Simulation summary

HSE06 run on SrZrN2 (R-3m) finished: net spin moment = 0.00 μB per atom
r2SCAN run on Yb2PI (R-3m) finished: net spin moment = 0.00 μB per atom
r2SCAN+U+rVV10 run on K3Fe2Cl9 (C2) finished: net spin moment = 0.00 μB per atom
r2SCAN run on Cr2Al (I4/mmm) finished: net spin moment = 0.00 μB per atom
r2SCAN run on NaLaHf2S6 (C2/m) finished: net spin moment = 0.00 μB per atom
r2SCAN run on BaHg3Tl (I4mm) finished: net spin moment = 0.00 μB per atom
r2SCAN run on U2TcC2 (I4/mmm) finished: net spin moment = 0.00 μB per atom
r2SCAN run on Hf4Ni4Ir3Pt5 (Cmmm) finished: net spin moment = 0.00 μB per atom
r2SCAN+rVV10 run on Cs2Cd3Te4 (P42/nnm) finished: net spin moment = 0.00 μB per atom
r2SCAN run on MnFeIr4 (P4mm) finished: net spin moment = 0.00 μB per atom
r2SCAN+rVV10 run on KAuBr3Cl (P-1) finished: net spin moment = 0.00 μB per atom
r2SCAN+U run on Mn3Ti3O8 (C2/m) (remark: the magnetic order is undecided) finished: net spin moment = 0.21 μB per atom